DFT results

crystal & symmetry & system & method & remark & result & experiment \\
\hline
Al3In3P4As2 & P3m1 & - & r2SCAN & - & polycrystalline transverse sound velocity 3.124 km/s; ΘD (elastic) 359.9 K & - \\
As2LaNiPd & I-4m2, tetragonal & +1% biaxial strain in the (110) plane & r2SCAN & - & N(E) within ~0.2 eV of EF 0.384 states/eV per atom; strain-induced change in total energy 1.655 meV atom⁻¹; avg. in-plane stress (+ = tension) 1.380 GPa & - \\
hexagonal close-packed rubidium & - & - & PBEsol & - & N(E) within ~0.2 eV of EF 0.880 states/eV per atom; mean Fermi velocity ⟨vF⟩ 7.094 10⁵ m/s; arithmetic mean of the Voigt and Reuss shear moduli 0.85 GPa; polycrystalline Young's modulus (Hill) 2.34 GPa; energy relative to the body-centred cubic (bcc) structure 2.34 meV atom⁻¹; ν (Hill average) 0.367 & Rb (bcc, Im-3m): shear modulus 0.91 GPa, Young's modulus 2.35 GPa, Poisson's ratio 0.292 \\
Y2Zr3Zn2 & R3m & - & r2SCAN & - & theoretical density 6.038 g/cc; nearest-neighbor distance averaged over all atoms 2.893 Å; unit-cell edge length a 4.982 Å; cell length c 22.35 Å; mean first-shell distance at the Y site 3.276 Å & - \\
Pt6InGe & P4/mmm & - & PBEsol & without LO-TO splitting & maximum zone-center phonon frequency (no LO-TO splitting) 190 cm-1 & - \\
AsB2Sb & P-4m2, tetragonal & - & r2SCAN & - & unit-cell edge length a 3.549 Å; cell length c 5.044 Å; theoretical density 5.706 g/cc; nearest-neighbor distance averaged over all atoms 2.149 Å; shortest As–neighbor distance in the first coordination shell 2.119 Å; longest center-to-vertex distance in the As coordination polyhedron 2.119 Å & - \\
CaBiO3 & R3 & - & SevenNet-0 (machine-learned potential) & - & softest optical mode frequency at q = 0 (negative if unstable) 93.96 cm-1 & - \\
NbP2 & C2/m & - & HSE06 & - & volume per atom 15.7 Å³/atom & - \\
Fr2KYI6 & Fm-3m & - & PBEsol & - & ⟨ε∞⟩ 3.462; orientationally averaged refractive index in the long-wavelength limit 1.861; optical anisotropy Δn (ne − no) 0.000 & - \\
C2CsPtRb & P3m1, trigonal & - & PET-MAD-S 1.6 (machine-learned potential) & - & C44 6.74 GPa; ν (Hill average) 0.346 & - \\
Ca2GeO6Si & Fm-3m, cubic & - & AM05 & - & polycrystalline transverse sound velocity 5.493 km/s; ΘD (elastic) 844.5 K & - \\
ordered GeS1.5Se0.5 & Pm, monoclinic & - & r2SCAN+rVV10 & doubtful & electron effective mass 0.43 m_e & - \\
RuCu4 & R-3m & - & MACE-MPA-0 (machine-learned potential) & - & arithmetic mean of the Voigt and Reuss shear moduli 57.37 GPa; polycrystalline Young's modulus (Hill) 153.1 GPa; C11 256.7 GPa; C12 123.9 GPa; C13 93.11 GPa; C33 257.0 GPa & - \\
Al5NiRu4 & P4/mmm, tetragonal & - & r2SCAN-L & - & enthalpy of formation -0.69 eV/atom & - \\
ZrTaAg & P4/nmm & - & SCAN & - & volume per atom 18.8 Å³/atom & - \\
Bi3Cs3SSe5 & Cm, monoclinic & - & r2SCAN & doubtful & harmonic mean of the directional hole effective masses 1.554 m_e & - \\
Sr2AuAs & R3m & - & PET-MAD-S 1.6 (machine-learned potential) & - & volume per atom 32.9 Å³/atom & - \\
Ag2MgPt3 & P-3m1, trigonal & - & r2SCAN & - & N(E) within ~0.2 eV of EF 0.249 states/eV per atom & - \\
Heusler ScPd2Sn & Fm-3m & +1% uniaxial strain along [001] & SCAN+rVV10 & - & N(E) within ~0.2 eV of EF 0.431 states/eV per atom; mean Fermi velocity ⟨vF⟩ 5.463 10⁵ m/s; strain-induced change in total energy 0.211 meV atom⁻¹; axial stress under uniaxial loading (tensile positive) 0.428 GPa & - \\
Co2Ge2Ni & R3m, rhombohedral & at 12 GPa & PBEsol & - & volume per atom 11.0 Å³/atom & - \\
ZnAlAsS & R3m & - & r2SCAN & - & volume per atom 21.2 Å³/atom & - \\
GaIrRhZn & F-43m, cubic & - & PET-MAD-S 1.6 (machine-learned potential) & - & bulk modulus 197 GPa & - \\
Cl4ORh4S3 & P3m1, trigonal & - & rVV10 & - & softest optical mode frequency at q = 0 (negative if unstable) 121.6 cm-1 & - \\
CaLa & P-3m1, trigonal & - & r2SCAN & - & volume per atom 40.8 Å³/atom & - \\
K & Im-3m & -1% biaxial strain in the (001) plane & HISS & - & N(E) within ~0.2 eV of EF 0.666 states/eV per atom; mean Fermi velocity ⟨vF⟩ 9.447 10⁵ m/s & - \\
Ag3Cd & Pm-3m & on the lattice of Ag3In & HSE06 & doubtful: the k-mesh, or the interpolation on it, may be too coarse & N(E) within ~0.2 eV of EF 0.283 states/eV per atom; mean Fermi velocity ⟨vF⟩ 12.53 10⁵ m/s & - \\
Ti2AlSi & P4/mmm & - & HSE06 & - & ΘD (elastic) 627.6 K & - \\
VPtAl2 & P4/mmm & - & LDA & - & N(E) within ~0.2 eV of EF 0.677 states/eV per atom; mean Fermi velocity ⟨vF⟩ 3.295 10⁵ m/s & - \\
NaPSe2 & R3m, rhombohedral & - & r2SCAN-L & - & electron effective mass 0.17 m_e & - \\
PtSSe3Ti & P3m1, trigonal & - & r2SCAN+rVV10 & - & calculated bandgap 0.00 eV & - \\
Au2In2S3Se & C2 & - & PBEsol & - & volume per atom 23.8 Å³/atom & - \\
Nb2NiOsSn2 & I-42d, tetragonal & - & PBEsol & - & arithmetic mean of the Voigt and Reuss shear moduli 74.13 GPa; polycrystalline Young's modulus (Hill) 194.2 GPa; C11 273.0 GPa; C12 121.4 GPa; C13 118.4 GPa & - \\